At the r²SCAN+rVV10 level, the reaction Cu(acac)2 → Cu(acac)* + acac* (dissociative adsorption) on bare Al(111) surface (cell cross-section 1.10 nm² parallel to the surface) (remark: this method missed its lab check on barriers; a barrierless path may exist; a higher saddle may lie on the way; crowded by its periodic images; the saddle covers only a later part of the step) shows an activation barrier (from the start of the path) of 0.09 eV and a transition-state energy (relative to the separated reactants) of -2.71 eV.